| compound | space group | system | method | remark | result |
|---|---|---|---|---|---|
| GaNbO$_4$ (gallium orthoniobate) | C2/m, no. 12 | ε$_{biax}$ = +1.5% in the (010) plane, all other strains zero | DFT-PBEsol | - | mean distance to the closest neighbouring atom 1.896 Å; shortest O nearest-neighbour distance 1.806 Å; maximum first-shell bond length around oxygen 2.206 Å |
| MoSeTe | - | nanosheet, uniaxial strain of +2.4% in the sheet plane, transverse to the shortest primitive vector, no Poisson relaxation | DFT-PBE | - | mean distance to the closest neighbouring atom 2.615 Å; distance between the outermost atomic planes 3.624 Å; shortest Mo nearest-neighbour distance 2.557 Å; maximum first-shell bond length around molybdenum 2.755 Å |
| TaRuO$_4$ | Cmmm, no. 65 | with the lattice vectors of TaNbO$_4$ | DFT-PBEsol | - | mean distance to the closest neighbouring atom 2.023 Å; average Ru-site bond length (6 nearest neighbors) 2.059 Å |
| TiPd2Zn | P4/mmm | +3% biaxial strain in the (001) plane, other dimensions held | DFT-PBEsol | - | mean distance to the closest neighbouring atom 2.732 Å; shortest Zn nearest-neighbour distance 2.735 Å; maximum first-shell bond length around zinc 2.808 Å |
| VReS4 | - | 2D slab, lattice parameters set to WReS4 values | DFT-PBE | - | mean distance to the closest neighbouring atom 2.371 Å; distance between the outermost atomic planes 3.024 Å; average V-site bond length (6 nearest neighbors) 2.367 Å |
| MoSe$_2$ (molybdenum(IV) selenide) | - | nanosheet, uniaxial strain ε$_{yy}$ = +1%, y in-plane and ⊥ shortest lattice vector | DFT-PBEsol | - | mean distance to the closest neighbouring atom 2.515 Å; distance between the outermost atomic planes 3.319 Å; shortest Mo nearest-neighbour distance 2.515 Å; maximum first-shell bond length around molybdenum 2.523 Å; resulting in-plane strain in the transverse direction -0.204 % |
| SnSiO$_4$ | P6$_3$mc, no. 186 | with the lattice vectors of GeSiO$_4$ | DFT-PBEsol | - | mean distance to the closest neighbouring atom 1.575 Å; average Sn-site bond length (4 nearest neighbors) 1.795 Å |
| LiZnPO$_4$ (lithium zinc orthophosphate) | I-4, no. 82 | under uniaxial strain of +2% in the [001] direction, other dimensions fixed | DFT-PBEsol | - | mean distance to the closest neighbouring atom 1.678 Å; shortest Li nearest-neighbour distance 2.010 Å; maximum first-shell bond length around lithium 2.010 Å |
| Ag2InN2I | I-4m2 | +1.5% biaxial strain in the (001) plane, other dimensions held | DFT-PBEsol | - | mean distance to the closest neighbouring atom 2.367 Å; shortest I nearest-neighbour distance 3.055 Å; maximum first-shell bond length around iodine 3.055 Å |
| Zr$_3$Mo$_3$Bi$_2$ | R32, no. 155 | ε$_{biax}$ = -3% in the (0001) plane, all other strains zero | DFT-PBE | - | mean distance to the closest neighbouring atom 2.728 Å; shortest Bi nearest-neighbour distance 2.938 Å; maximum first-shell bond length around bismuth 2.993 Å |
| W$_3$MoSSe$_7$ | P3m1, no. 156 | ε$_{biax}$ = +2% in the (0001) plane, all other strains zero | rev-vdW-DF2 | - | mean distance to the closest neighbouring atom 2.537 Å; shortest S nearest-neighbour distance 2.451 Å; maximum first-shell bond length around sulfur 2.451 Å |
| ordered GaTe0.25Se0.25S0.5 | #156 | +2% strain along the [1-100] axis, no transverse cell relaxation | PBE+D3(BJ) | - | mean distance to the closest neighbouring atom 2.455 Å; shortest Se nearest-neighbour distance 2.490 Å; maximum first-shell bond length around selenium 2.501 Å |
| InTaO$_4$ (indium orthotantalate) | Cmmm, no. 65 | ε$_{biax}$ = +2% in the (100) plane, all other strains zero | DFT-PBE | - | mean distance to the closest neighbouring atom 2.038 Å; shortest In nearest-neighbour distance 2.157 Å; maximum first-shell bond length around indium 2.346 Å |
| tetragonal tin(II) oxide | - | ε$_{biax}$ = -3.6% in the (001) plane, all other strains zero | PBE+D3(BJ) | - | mean distance to the closest neighbouring atom 2.208 Å; shortest O nearest-neighbour distance 2.208 Å; maximum first-shell bond length around oxygen 2.208 Å |
| 3C-SiC | F-43m | +2% biaxial strain in the (111) plane, other dimensions held | DFT-PBE | - | mean distance to the closest neighbouring atom 1.904 Å; shortest C nearest-neighbour distance 1.904 Å; maximum first-shell bond length around carbon 1.927 Å |
| Tb$_3$Al | Pm-3m, no. 221 | under uniaxial strain of +2% in the [111] direction, other dimensions fixed | DFT-PBE | - | mean distance to the closest neighbouring atom 3.351 Å; shortest Al nearest-neighbour distance 3.351 Å; maximum first-shell bond length around aluminum 3.396 Å |
| Sn$_3$SiGe$_5$C$_9$ | P31m, no. 157 | ε$_{biax}$ = +2% in the (0001) plane, all other strains zero | DFT-PBEsol | - | mean distance to the closest neighbouring atom 1.999 Å; shortest Ge nearest-neighbour distance 1.952 Å; maximum first-shell bond length around germanium 2.086 Å |
| HfMoN$_2$ | P-3m1, no. 164 | ε$_{biax}$ = +3% in the (0001) plane, all other strains zero | DFT-PBE | - | mean distance to the closest neighbouring atom 2.274 Å; shortest N nearest-neighbour distance 2.267 Å; maximum first-shell bond length around nitrogen 2.295 Å |
| Li$_2$PdAl | F-43m, no. 216 | with the lattice vectors of Li$_2$AgAl | DFT-PBEsol | - | mean distance to the closest neighbouring atom 2.696 Å; average Pd-site bond length (8 nearest neighbors) 2.696 Å |
| Y$_2$FeAlO$_6$ | P4/mmm, no. 123 | with the lattice vectors of La$_2$FeAlO$_6$ | DFT-PBE | - | mean distance to the closest neighbouring atom 2.063 Å; average Y-site bond length (12 nearest neighbors) 2.709 Å |
| Nb$_2$RuAg | P4/mmm, no. 123 | with the lattice vectors of Nb$_2$RuCu | DFT-r2SCAN | - | mean distance to the closest neighbouring atom 2.693 Å; average Ag-site bond length (12 nearest neighbors) 2.870 Å |
| Zr$_2$CN | R-3m, no. 166 | with the lattice vectors of Ti$_2$CN | DFT-PBEsol | - | mean distance to the closest neighbouring atom 2.124 Å; average Zr-site bond length (6 nearest neighbors) 2.125 Å |
| YGa$_2$AlN$_4$ | Pm, no. 6 | ε$_{biax}$ = -2.4% in the (001) plane, all other strains zero | DFT (LDA) | - | mean distance to the closest neighbouring atom 1.901 Å; shortest Y nearest-neighbour distance 2.094 Å; maximum first-shell bond length around yttrium 2.247 Å |
| Ge2C | P3m1 | at 4 GPa | DFT-PBEsol | doubtful: the k-mesh, or the interpolation on it, may be too coarse | mean distance to the closest neighbouring atom 2.080 Å; maximum first-shell bond length around germanium 2.721 Å |
| CaCu$_2$O$_2$ | I4$_1$/amd, no. 141 | [110]–[001] shear strain: +1.5% | DFT-PBE | - | mean distance to the closest neighbouring atom 1.941 Å; shortest Ca nearest-neighbour distance 2.273 Å; maximum first-shell bond length around calcium 2.273 Å |
| chalcopyrite CGSe | - | ε$_{biax}$ = +1.6% in the (001) plane, all other strains zero | DFT-PBEsol | - | mean distance to the closest neighbouring atom 2.429 Å; shortest Se nearest-neighbour distance 2.416 Å; maximum first-shell bond length around selenium 2.468 Å |
| TiSiO4 | F-43m | on the lattice of SnSiO4 | DFT-PBEsol | - | mean distance to the closest neighbouring atom 1.699 Å; average Ti-site bond length (4 nearest neighbors) 1.852 Å |
| MgNiO$_2$ | Fd-3m, no. 227 | with the lattice vectors of FeNiO$_2$ | DFT-PBE | - | mean distance to the closest neighbouring atom 2.117 Å; average Mg-site bond length (6 nearest neighbors) 2.113 Å |
| Mg$_2$Hg$_3$Te$_5$ | Imm2, no. 44 | [100]–[010] shear strain: +0.75% | DFT-PBEsol | - | mean distance to the closest neighbouring atom 2.798 Å; shortest Te nearest-neighbour distance 2.786 Å; maximum first-shell bond length around tellurium 2.827 Å |
| Mg$_3$As$_2$O$_8$ | P2$_1$/c, no. 14 | with the lattice vectors of Mg$_3$P$_2$O$_8$ | DFT-PBE | - | mean distance to the closest neighbouring atom 1.761 Å; average As-site bond length (4 nearest neighbors) 1.704 Å |
| KBiCl4 | - | sheet, on the lattice of AgBiCl4 | DFT-PBEsol | - | mean distance to the closest neighbouring atom 2.732 Å; distance between the outermost atomic planes 3.292 Å; average K-site bond length (6 nearest neighbors) 2.966 Å |
| In3Sb2As | P3m1 | +2.25% shear strain between [0001] and [11-20] | DFT-PBE | - | mean distance to the closest neighbouring atom 2.770 Å; shortest As nearest-neighbour distance 2.680 Å; maximum first-shell bond length around arsenic 2.772 Å |